First-principles data

Q: What does scalar-relativistic r2SCAN give for an isolated pair of neutral Al and Pt atoms (lowest electronic state found)?
A: The relative energy E_rel of the second-lowest vs. the lowest electronic configuration found at 0.25 Å is 0.29 eV, the relative energy E_rel of the second-lowest vs. the lowest electronic configuration found at 0.35 Å is 0.78 eV, the relative energy E_rel of the second-lowest vs. the lowest electronic configuration found at 0.4 Å is 0.92 eV, the relative energy E_rel of the second-lowest vs. the lowest electronic configuration found at 0.45 Å is 0.61 eV, the relative energy E_rel of the second-lowest vs. the lowest electronic configuration found at 0.5 Å is 0.27 eV and the relative energy E_rel of the second-lowest vs. the lowest electronic configuration found at 0.7 Å is 0.91 eV.

Task: estimate the r2SCAN-D4//ωB97X-D3(BJ) result for CoF(CO)2⁻ formation from gaseous CoF(CO)3 by electron-induced dipolar dissociation with loss of CO⁺ (remark: not checked against measurements; a ground state's spin is unsure).
Answer: Eth (thermochemical, 0 K) 12.95 eV

Q: What does r2SCAN+rVV10 give for a rearranged form of fluorinated rutile TiO2(110), with terminal F and bridging F, after replacing 3.5 O per nm² by 2 F each (in-plane supercell area: 1.15 nm2) (remark: a rebuilt layer, which a real surface needn't reach; sensitive to the slab's thickness)?
A: The initial mean Bader charge on lifted surface Ti with 4 bonds to added F is 2.40 e and the mean Bader charge after the modification, lifted surface Ti bonded to 4 F of the added atoms is 2.49 e.

Q: What does r2SCAN ΔSCF on r2SCAN+rVV10 geometries give for a Hf atom (in C9H24HfN3; bonded to 3 N, and to Ge of the surface) of the adsorbed product of the step Ge-H* + Hf(NEtMe)4 → Ge-Hf(NEtMe)3* + HNEtMe on Ge(100)-(2×1):H with H–Ge–Ge–H dimers (0.78 nm⁻² coverage) (remark: not checked against measurements; the product may have lower forms; less sure for a transition metal in a compound)?
A: The ΔEB(Hf 4f7/2) relative to Hf with 4 N nearest neighbors in gas-phase Hf(NEtMe)4 is -0.16 eV, the initial-state part of the Hf 4f7/2 shift (relative to Hf bonded to 4 N in gaseous Hf(NEtMe)4) is 1.28 eV and the final-state (screening) part of the Hf 4f7/2 shift (relative to Hf bonded to 4 N in gaseous Hf(NEtMe)4) is -1.44 eV.

Q: What does RPBE//r2SCAN+rVV10 give for the etch step (*O)3Si(OH) + HF(g) + NH3(g) → (*O)3SiF + H2O(g) + NH3(g) (HF replacing OH, with NH3 as the proton's relay) on OH-covered amorphous SiO2 (4.1 nm⁻²) (Si site, starting Si-O bonds (Å): 1.60, 1.63, 1.64, 1.64, cell 1.45 nm²) (remark: not checked against measurements; one patch of a glass that a learned potential made; one site of one small amorphous model; the surface is metastable, as it has a lower form)?
A: The ΔEco-ads of the two molecules prior to reaction (negative means binding) is -1.20 eV, the E_rxn, isolated reactants to isolated products is -0.32 eV, the reaction energy before product desorption, relative to the separated reactants is -0.28 eV and the total desorption energy of both volatile products is -0.04 eV.

Task: estimate the r²SCAN result for an O atom (of a hydroxyl; neighbours Zn at 2.04 Å (which has 4 O), Zn at 2.18 Å (4 O), In at 2.18 Å (6 O); H at 0.989 Å; 0.99 Å from the defect) at interstitial H (charge -1; as a hydroxyl; nearest metals In at 2.5 Å, Zn at 2.5 Å, In at 2.6 Å, In at 2.6 Å and Zn at 2.7 Å) in amorphous InGaZnO_x (In/Ga/Zn molar ratio 2/1/1) (remark: such values missed their lab check; a learned potential made the glass; metals trap two of the electrons, and in HSE06 such forms are almost never as stable as charge +1).
Answer: ¹⁷O quadrupole coupling C_Q (eQV_zz/h) -4.60 MHz and asymmetry parameter of the nuclear quadrupole interaction 0.75

Task: estimate the r²SCAN result for an O atom (bonded to 1 Ga and 3 Zn; 2.43 Å from the defect) at interstitial H (charge -1; as H on metal; nearest metals Ga at 1.7 Å, Zn at 2.0 Å, Zn at 2.4 Å, Zn at 2.8 Å and Zn at 3.2 Å) in amorphous InGaZnO_x (In/Ga/Zn molar ratio 2/1/3) (remark: such values missed their lab check; a learned potential made the glass; usually not the lowest form at this charge; the sign means little, as η is near 1).
Answer: ¹⁷O quadrupole coupling C_Q (eQV_zz/h) 2.74 MHz and asymmetry parameter of the nuclear quadrupole interaction 0.90

Task: estimate the optB88-vdW//rev-vdW-DF2 result for the surface reaction Me-amd(ads) + CH3CH2OH(ads) → HMe-amd(ads) + CH3CH2O(ads) on Ir(111) (HMe-amd: N,N'-dimethylacetamidine, Me-amd: N,N'-dimethylacetamidinate) (remark: not checked against measurements).
Answer: reaction energy with each species adsorbed separately 0.32 eV

Q: What does PBEsol + Boltzmann transport with a constant mean free path give for YAuGe in P63mc (cell and coordinates from the r²SCAN meta-GGA) (remark: the same calculation in r2SCAN missed its lab check; the mean Hall coefficient's sign depends on the scattering that is assumed; so anisotropic that a polycrystal's value can lie far from the mean)?
A: The ordinary RH (B ∥ a, B → 0, 295 K) is -49.2 ×10⁻¹⁰ m³/C, the RH (ordinary, B → 0, B ∥ c, T = 295 K, negative if electron-like) is -7.00 ×10⁻¹⁰ m³/C and the directional mean of the ordinary Hall coefficient for ωcτ ≪ 1 at 295 K (RH < 0 for electrons) is -35.1 ×10⁻¹⁰ m³/C.

Q: What does LAK on r2SCAN geometries give for an O atom (neighbours Zn at 1.95 Å (which has 4 O), In at 2.17 Å (5 O), In at 2.23 Å (6 O), In at 2.23 Å (4 O); 3.13 Å from the defect) at an O vacancy holding one H (charge 0; as H on metal; the missing O was bonded to 2 In and 1 Zn; nearest metals Zn at 1.8 Å, In at 2.1 Å, In at 2.4 Å, Zn at 2.9 Å and Ga at 3.6 Å) in amorphous In-Ga-Zn oxide (In:Ga:Zn = 2:1:2) (remark: a learned potential made the glass; this form is never the stable one in HSE06)?
A: The s contribution to the local spin moment in the PAW sphere is 0.005 electrons and the p-projected spin density integrated over the atomic PAW sphere is 0.063 electrons.

Task: estimate the HSE result for an N-Si2 dangling bond near the polar GaN/Si3N4 interfaces (2.7 Å into the amorphous Si3N4 from interface 1, the Ga face, (0001), of GaN against Si3N4, total charge 0, reaction: N-H + H′2 → N-H′ + HH′) (remark: one path at one site in one model; the bonds that change differ from those named; an end point may not be fully relaxed; not checked against measurements).
Answer: final-state energy EFS measured from the neutral passivated site and gas-phase H2 at infinite separation 0.89 eV

Q: What does ωB97M(2)//PBE0-D3(BJ) give for the gas-phase reaction Ge(iPr)Cl3 → GeHCl3 + propene (remark: not checked against measurements)?
A: The molar enthalpy of reaction, Δ_rH_m, at 298 K is 137.8 kJ mol⁻¹.

Q: What does ωB97M-V/SMD//B3LYP-D4 give for the second transition state in the aqueous cleavage of the Si-N bond of Si(OH)3-NHSiH3 (a cluster model of silicon nitride) by F⁻ (3 further explicit waters, etchant at 1 mol/L, associative path; at this point: H transfer)?
A: The WBI(Si–N_leaving) is 0.49, the partial charge on the central Si from IAO population analysis is 1.87 e and the IAO charge q(N) of the leaving atom is -1.05 e.

Q: What does r2SCAN on a learned potential's geometries give for one additional O atom incorporated in an amorphous Ru70Ta30 matrix (results from individual cells averaged) (remark: a learned potential made the glass; too high, as those sites weren't relaxed in DFT)?
A: The median energy of its other sites above the most stable is 1.82 eV.

Task: estimate the scalar-relativistic r2SCAN result for the isolated neutral Y–Tc diatomic system (different orbitals for different spins, lowest state found).
Answer: difference between the numbers of majority- and minority-spin electrons at 1.6 Å 0.00, difference between the numbers of majority- and minority-spin electrons at 1.8 Å 2 and difference between the numbers of majority- and minority-spin electrons at 2 Å 2

Q: What does rev-vdW-DF2//r2SCAN+rVV10 give for the reaction MoF6 → MoF6* (between the inhibitors) at a full inhibitor layer of aniline (bound by aniline → C6H6N* + ½ H2; 4.5 per nm²) on pristine (100) surface of TiN (1.78 nm² periodic slab model) (remark: not checked against measurements; the adsorbed precursor is ionized, so this holds only at about one per cell; the top may be a constrained point on the way into the layer)?
A: The activation barrier from the adsorbed state is 1.71 eV.

Q: What does optB88-vdW//rev-vdW-DF2 give for the reaction MoCp(CO)2(NO)* → MoCp(CO)(NO)* + CO* on Mo(110) precovered with 11.4 H per nm² (periodic surface cell of 1.75 square nanometres) (remark: the same calculation in rev-vdW-DF2 missed its lab check on clean surfaces' barriers; an adsorbed state may be short-lived; the barrier may be too high, as the path starts above the reactants' lowest state)?
A: The forward activation barrier from the adsorbed reactant is 1.14 eV.

Q: What does ωB97M-V//ωB97X-D3(BJ) give for gaseous HfCpF⁻ (anion of: (cyclopentadienyl)fluorohafnium)?
A: The multiplicity of the most stable spin state is 2.

Task: estimate the r2SCAN+rVV10 result for wurtzite AlN with Zn on 8.33% of the cation sites and Hf on 8.33% of the cation sites ((0001) film at -1% biaxial strain, one quasi-random Al40Zn4Hf4N48 cell).
Answer: mean Born effective charge of nitrogen at right angles to the c axis -2.59 e and mean Born dynamical charge of N along [0001] or [001] (c axis) -2.78 e

Q: What does RPBE//rev-vdW-DF2 give for the reaction Ru(EtCp)(dmpd)(g) + 4 H2(g) → Ru(s) + 7 C2H4(g) (dmpd: 2,4-dimethylpentadienyl) (remark: this method missed its lab check, putting depositions too far uphill)?
A: The reaction energy from total electronic energies is 0.84 eV, the reaction free energy at 200 °C with each gas at 1 bar is -1.23 eV, the reaction free energy at 300 °C with each gas at 1 bar is -1.73 eV and the reaction free energy at 400 °C with each gas at 1 bar is -2.20 eV.

Q: What does PBEsol on r2SCAN geometries give for substitutional magnesium on an tantalum site in a-Ta36Si14N50 (site-averaged) (remark: not checked against measurements; a learned potential made the glass; only 1 site gave a value)?
A: The E_sub (vs. bulk Mg and bulk Ta) is 0.22 eV.

Task: estimate the LAK on r2SCAN geometries result for an O vacancy holding one H (charge 0; as H on metal; the missing O was bonded to 3 Ga; nearest metals Ga at 1.8 Å, Ga at 2.0 Å, Ga at 2.2 Å, Ga at 3.2 Å and Ga at 3.3 Å) in amorphous Ga2O3 (a-Ga2O3) (remark: not checked against measurements; a learned potential made the glass; this form is never the stable one in HSE06).
Answer: standard deviation of the full EPR spectrum due to In, Ga and H hyperfine splittings 194.1 mT, rms width of the whole ESR spectrum from In, Ga and H hyperfine coupling with the dominant nucleus omitted 18.3 mT and normalized participation ratio of the spin density (~180-atom cell) 0.020

Q: What does RPBE on r2SCAN geometries give for substitutional Li on the Au site at the maximum of the generalized stacking fault energy (GSFE) curve for 1/6[11-2] slip on the (111) plane in Au in Fm-3m (remark: not checked against measurements)?
A: The E_seg at the site nearest the fault plane, negative for binding is 0.056 eV and the ΔE_seg (most favorable site near the fault, negative = segregation favored) is 0.000 eV.

Task: estimate the B3LYP-D4/C-PCM with 12 explicit outer waters result for Ni(C3H3O4)(H2O)4⁺ (aq) (octahedral, triplet, ligand bound by 2 carboxyl O, protonated at carboxyl O; ligand, in any protonation state: malonate).
Answer: mean Ni–O_carboxyl distance 2.056 Å, mean bond length ⟨Ni–Ow⟩ 2.099 Å, H-bond count with outer waters (solute as donor) 9 and number of H-bonds accepted from outer-shell waters 4

Q: What does r²SCAN give for Ti-segregated Mo(110)/TiN(001) coincidence interface (solute replacing the most open Mo atom, one per 0.84 nm², 12:10 surface-cell coincidence, 26.2° rotation, strain on TiN -1.9% and -4.1%) (remark: not checked against measurements; an idealized interface, with no sites tried inside the TiN)?
A: The E_seg vs. substitutional solute in bulk Mo (E_seg < 0: segregation favored) is 0.00 eV.

Task: estimate the r2SCAN-D4//ωB97X-D3(BJ) result for gaseous Mo(CH3O)(OH)Cl2 (remark: the singlet is spin-contaminated, so the true gap may be twice this).
Answer: energy of the singlet state with respect to the triplet state 41.2 kJ mol⁻¹

Task: estimate the LAK result for O vacancy in amorphous Al2O3 stack with W(110) electrodes (in a-Al2O3, 3.7 Å from the outermost atomic plane of the electrode at interface 1, coordinated by 3 Al, 8.8×10¹³ cm⁻²) (remark: one site in one model; not checked against measurements).
Answer: formation energy at the metal gate Fermi level, chemical potential from O2 molecules 6.56 eV and gettering energy of this site's O into interior interstitial sites of the electrode (negative = favorable) 7.29 eV

Q: What does optB88-vdW//rev-vdW-DF2 give for Al–ligand bond scission in Al(CH3CH(CH2)CH3)Br* yielding AlBr* and CH3CH(CH2)CH3* on the Al/Sc-terminated (111) surface of Al3Sc (remark: this method puts whole depositions too far uphill)?
A: The reaction energy with each species adsorbed separately is 0.48 eV.

Q: What does ωB97M-V//ωB97X-D3(BJ) give for the gas-phase dissociative electron attachment e⁻ + Al(O)Me → AlO + CH3⁻ (remark: not checked against measurements)?
A: The Eth (thermochemical, 0 K) is 3.09 eV.

Task: estimate the r2SCAN ΔSCF on HSE06 geometries result for a Si atom (bonded to 3 O at 1.62 to 1.63 Å and 1 Si at 2.33 Å; 0.5 Å into the Si from the interface) in a stack of atomistic model 3 of SiO2 on the (001) surface of silicon (remark: atoms' shifts narrowly missed their lab check; one small model of the interface; the frozen core made Si's shifts 12% too large in test molecules).
Answer: ΔBE(Si 2p) vs. the mean in the Si interior 2.26 eV

Task: estimate the HSE result for a vacancy on the oxygen sublattice (VO) in rutile GeO2 in P42/mnm (charge +1, spin 1/2, about C2v symmetry, nucleus: Ge with 5 O at 1.82 to 1.90 Å, with the most spin, mean of 2 alike) (remark: this charge is never the stable one; the isotropic part lacks core polarization).
Answer: ⁷³Ge isotropic HF parameter a -185 MHz and anisotropic ⁷³Ge hyperfine coupling constant b (A∥ = a + 2b) -6.49 MHz

Q: What does HSE06 ΔSCF on r2SCAN+rVV10 geometries give for an O atom (bonded to Mo) of intact adsorbed MoO2Cl2 on (-111)-oriented monoclinic HfO2 after surface hydroxylation (2.3 × 10¹⁴ terminal and 2.3 × 10¹⁴ bridging OH groups/cm²) (0.76 nm⁻² coverage) (remark: its lab check passed, but had no case like this)?
A: The EB(O 1s) (adsorbate-free surface E_vac = 0, calibrated to one experimental line) is 536.07 eV and the O 1s relative binding energy (substrate line set to zero) is 0.87 eV.